DFT results

ceria (CeO₂), interstitial Ti atom | r²SCAN with HSE06 band edges (remark: a lower state may be missing; such peaks were too low in GaN) | emission peak if radiative (hole capture at charge +2): 1.40 eV
V–Rb pair (neutral atoms, isolated), rubidium projectile, vanadium target at rest, energies in the laboratory system, classical scattering by the repulsive branch of the lowest state identified | scalar-relativistic r²SCAN (remark: not checked against measurements) | nuclear stopping cross section (at 268 eV): 513 eV Å² | nuclear stopping cross section (at 803 eV): 932 eV Å² | nuclear stopping cross section (at 2678 eV): 1610 eV Å² | nuclear stopping cross section (at 8033 eV): 2360 eV Å²
t-HfO₂ (110) slab in vacuum (P42/nmc, 6 cation layers), top and bottom surfaces each with 2 HCl added per 26 Å², Miller indices of the 3.6 × 3.6 × 5.2 Å cell | r²SCAN+rVV10 (remark: not checked against measurements; it may have no barrier to the lower form; only metastable) | polar displacement of the cations relative to the anions in the film's middle (in-plane magnitude): 0.049 Å | polar displacement of the cations relative to the anions in the film's middle (out-of-plane magnitude): 0.000 Å
silicon (100) surface in the 2×1 reconstruction with one fluorine atom at each end of every dimer, etch step (*Si)2(*SiF)SiF + HCl(g) → (*Si)2SiClF + *SiHF (HCl breaking the Si-Si dimer bond), A_cell = 1.18 nm² | r²SCAN+rVV10 | change in the cell's outward dipole (at the transition state, from the surface before the step): -0.18 e Å | Hirshfeld charge of the reacting Cl atom (at the transition state): -0.14 e | Hirshfeld charge of the reacting H atom (at the transition state): -0.04 e | change in the cell's outward dipole (with the products adsorbed, from the surface before the step): 0.18 e Å
Ni solute atom at the [11̄0]-axis Σ3 symmetric tilt CSL boundary on the (112) plane of bcc Mo, areal solute density 1/0.73 nm⁻² | r2SCAN meta-GGA (remark: only its sign was checked against measurements) | Rice-Wang change in the work of separation per solute atom (negative if embrittling) (solute at its most stable site on either fracture surface): -0.62 eV | change in the work of separation per area (solute at its most stable site on either fracture surface): -0.14 J/m²
glassy InGaZnO₄, O atom (bonded to 1 In and 3 Zn; 2.88 Å from the defect) at an O vacancy holding one H (charge -1; as H on metal; the missing O was bonded to 1 Ga and 2 Zn; nearest metals Zn at 1.9 Å, Ga at 2.0 Å, Zn at 2.1 Å, Ga at 2.6 Å and Zn at 2.9 Å) | LAK on r²SCAN geometries (remark: such values missed their lab check; a learned potential made the glass; metals trap two of the electrons, and in HSE06 such forms are almost never as stable as charge +1; includes a lasting rearrangement of the glass) | quadrupole coupling C_Q of ¹⁷O: -2.03 MHz
gas-phase reaction Zn(NCO)2 → Zn(NCO) + NCO | CCSD(T)//PBE0-D3(BJ) (remark: not checked against measurements) | bond dissociation enthalpy at 298 K: 439.4 kJ/mol
monoclinic zirconia, interstitial N atom, charge +2, spin 1/2, about C1 symmetry, nucleus: Zr with 7 O at 2.04 to 2.46 Å, 3.3 Å from the atom with the most spin | PBEsol on HSE06 geometries (remark: the isotropic part is numerically unsure by about 3 MHz; the isotropic part lacks core polarization) | isotropic ⁹¹Zr hyperfine coupling a: -8.95 MHz
HBr* on W(110) | RPBE//rev-vdW-DF2 (remark: the same calculation in rev-vdW-DF2 missed its lab check) | adsorption energy (negative if bound): 0.00 eV
reaction GeBrI₂(g) + e⁻ → GeI₂⁺(g) + Br⁻(g) + e⁻ | B2GP-PLYP-D3(BJ)//ωB97X-D3(BJ) (remark: not checked against measurements) | thermochemical threshold energy at 0 K: 7.31 eV
hexagonal wurtzite Al₀.₆₇Sc₀.₃₃N having Ca on 6.25% of its cation sites and compensating vacancies on 2.08% of its N sites, 0 GPa, one Al₂₉Sc₁₆Ca₃N₄₇ quasirandom supercell, spatially uniform +P to −P switching through P6_3/mmc | r²SCAN+rVV10 (remark: not checked against measurements) | switching barrier: 71.8 meV per formula unit | energy of the reversed state relative to the start, with the dopants left in place: 25.2 meV per formula unit | spontaneous polarization (half the charge switched along c): 93.5 μC/cm²
amorphous Si3N4 with 4.3 NH2 and 4.3 NH per nm², (1,3-cyclohexadiene)(p-cymene)ruthenium adsorbed on a full inhibitor layer of acetylacetone (enol) (bound by Hacac + NH2* → C5H7O2* + NH3; 3.4 per nm²), less one molecule per cell,, 1.16 nm² cell | r²SCAN+rVV10 (remark: not checked against measurements; crowded by its periodic images; one patch of a glass that a learned potential made; the slab has a lower form) | molecular adsorption energy (negative if bound): -0.87 eV